{"compound": "InBN2", "space_group": "R3m", "system": "at 2.5 GPa", "method": "PBEsol", "relative volume change [%]": -1.388}
{"compound": "Li₂Mg₂CO", "space_group": "#160", "system": "at 6 GPa", "method": "PBEsol", "relative volume change [%]": -6.582}
{"compound": "MgSnN2", "space_group": "P3m1", "system": "at 10 GPa", "method": "PBEsol", "relative volume change [%]": -6.755}
{"compound": "BaCuTiO4", "space_group": "I4mm", "system": "at 2 GPa", "method": "PBEsol", "relative volume change [%]": -1.305}
{"compound": "LaNi₃Pb₂", "space_group": "#191", "system": "at 3 GPa", "method": "PBE", "relative volume change [%]": -3.227}
{"compound": "Mg₂CdZnO₄", "space_group": "#156", "system": "at 6 GPa", "method": "LDA", "relative volume change [%]": -4.117}
{"compound": "TiTaNbC₃", "space_group": "#164", "system": "at 2 GPa", "method": "PBEsol", "relative volume change [%]": -0.640}
{"compound": "Mg₂Cd₄Se₃Te₃", "space_group": "#156", "system": "at 6 GPa", "method": "PBEsol", "relative volume change [%]": -10.25}
{"compound": "As₂AlB₃N₆", "space_group": "#156", "system": "at 2 GPa", "method": "PBE+D3(BJ)", "relative volume change [%]": -4.615}
{"compound": "SnWSeTe₃", "space_group": "#156", "system": "at 3 GPa", "method": "rev-vdW-DF2", "relative volume change [%]": -6.871}
{"compound": "anatase (titania)", "system": "at 6 GPa", "method": "PBEsol", "relative volume change [%]": -3.182}
{"compound": "Cs₂PbHgBr₆", "space_group": "#123", "system": "at 6 GPa", "method": "PBE", "relative volume change [%]": -17.36}
{"compound": "BaMn₂SnO₆", "space_group": "#123", "system": "at 1.5 GPa", "method": "PBEsol", "relative volume change [%]": -0.822}
{"compound": "ZnSiN2", "space_group": "P-6m2", "system": "at 3 GPa", "method": "r2SCAN+rVV10", "relative volume change [%]": -3.711}
{"compound": "RbPbI₂Br", "space_group": "#123", "system": "at 2 GPa", "method": "PBE", "relative volume change [%]": -9.438}
{"compound": "Zr2HfO6", "space_group": "I4/mmm", "system": "at 1.5 GPa", "method": "r²SCAN", "relative volume change [%]": -0.558}
{"compound": "Zr₂Ge₂TeO", "space_group": "#99", "system": "at 10 GPa", "method": "PBE", "relative volume change [%]": -7.942}
{"compound": "Ba₃ZnP₂S", "space_group": "#123", "system": "at 1.5 GPa", "method": "PBE", "relative volume change [%]": -3.918}
{"compound": "YRu2Si2", "space_group": "I4/mmm", "system": "at 12 GPa", "method": "PBEsol", "relative volume change [%]": -6.135}
{"compound": "MgGa₂SiO₆", "space_group": "#187", "system": "at 3 GPa", "method": "PBE", "relative volume change [%]": -2.372}
{"compound": "Zr₄CAs₄", "space_group": "#139", "system": "at 2 GPa", "method": "PBEsol", "relative volume change [%]": -2.300}
{"compound": "HfTaN2", "space_group": "P-6m2", "system": "at 8 GPa", "method": "PBEsol", "relative volume change [%]": -2.338}
{"compound": "CaCNSb", "space_group": "#160", "system": "at 1.5 GPa", "method": "PBEsol", "relative volume change [%]": -4.912}
{"compound": "Os₂CdZn₄Ga", "space_group": "#166", "system": "at 4 GPa", "method": "PBE", "relative volume change [%]": -2.673}